Crystal  System  Theory  Remark  Result
wurtzite GaN  Ge_{Ga}–H_{i} center, defect charge of 0  r²SCAN  such values missed their lab check  N 1s binding energy shift relative to defect-free bulk in the initial-state approximation (single atom 1.9 Å from the defect centre) 0.27 eV; N 1s binding-energy shift from the defect-free crystal in the initial-state approximation (average of 2 atoms 2.0 Å from the defect center) 0.11 eV; N 1s binding energy shift relative to defect-free bulk in the initial-state approximation (single atom 2.8 Å from the defect centre) 0.34 eV; initial-state N 1s ΔBE referenced to the defect-free host (1 atom, distance to defect center 2.9 Å, algebraic minimum over 2 nonequivalent sites at that distance) -0.21 eV; N 1s BE(defective) − BE(pristine), initial state only, 2-atom mean for the higher-valued of 2 kinds of site at 2.9 Å from the defect centre -0.07 eV
hexagonal BN  O_{N} center, experimental lattice constants, q = +1  r²SCAN  such values missed their lab check  N 1s binding-energy shift from the defect-free crystal in the initial-state approximation (average of 6 atoms 2.5 Å from the defect center) 1.34 eV; N 1s binding energy shift relative to defect-free bulk in the initial-state approximation (single atom 3.6 Å from the defect centre) 0.61 eV
beta-Si3N4  B_{Si}–H_{i} center, defect charge of 0  r²SCAN  such values missed their lab check  N 1s binding energy shift relative to defect-free bulk in the initial-state approximation (single atom 1.5 Å from the defect centre) 0.21 eV; N 1s binding energy shift relative to defect-free bulk in the initial-state approximation (single atom 1.6 Å from the defect centre) -0.21 eV; N 1s binding energy shift relative to defect-free bulk in the initial-state approximation (single atom 1.9 Å from the defect centre) 0.19 eV; N 1s binding energy shift relative to defect-free bulk in the initial-state approximation (single atom 2.2 Å from the defect centre) 0.08 eV; Si 2p binding energy shift relative to defect-free bulk in the initial-state approximation (single atom 2.4 Å from the defect centre) 0.20 eV; N 1s binding energy shift relative to defect-free bulk in the initial-state approximation (single atom 2.8 Å from the defect centre) 0.27 eV
2H-AlN  V_{Al}–V_{N} center, defect charge of 0  r²SCAN  such values missed their lab check  N 1s binding-energy shift from the defect-free crystal in the initial-state approximation (average of 2 atoms 2.5 Å from the defect center) -1.75 eV; N 1s binding energy shift relative to defect-free bulk in the initial-state approximation (single atom 2.6 Å from the defect centre) -1.56 eV; N 1s binding-energy shift from the defect-free crystal in the initial-state approximation (average of 2 atoms 3.2 Å from the defect center) 0.55 eV; N 1s binding energy shift relative to defect-free bulk in the initial-state approximation (single atom 3.9 Å from the defect centre) 0.66 eV; N 1s binding energy shift relative to defect-free bulk in the initial-state approximation (single atom 5.2 Å from the defect centre) 0.88 eV
sinoite (Si2N2O)  F_{O}–V_{O} center, defect charge of +1  r²SCAN  such values missed their lab check  N 1s binding-energy shift from the defect-free crystal in the initial-state approximation (average of 2 atoms 2.5 Å from the defect center) 0.76 eV; N 1s binding-energy shift from the defect-free crystal in the initial-state approximation (average of 2 atoms 2.9 Å from the defect center) 0.97 eV; N 1s binding-energy shift from the defect-free crystal in the initial-state approximation (average of 2 atoms 3.1 Å from the defect center) 1.00 eV; N 1s binding-energy shift from the defect-free crystal in the initial-state approximation (average of 2 atoms 4.0 Å from the defect center) 0.54 eV; N 1s binding-energy shift from the defect-free crystal in the initial-state approximation (average of 2 atoms 4.2 Å from the defect center) 0.53 eV; N 1s binding-energy shift from the defect-free crystal in the initial-state approximation (average of 2 atoms 4.3 Å from the defect center) 0.96 eV